Simulation summary

- K3AuSn4 intermetallic (space group Pmmn), T = 300 K: r2SCAN meta-GGA median group velocity of heat-carrying phonons along the direction of lowest thermal conductivity 0.99 km s⁻¹, median lifetime of heat-carrying phonons along the direction of lowest thermal conductivity 15 ps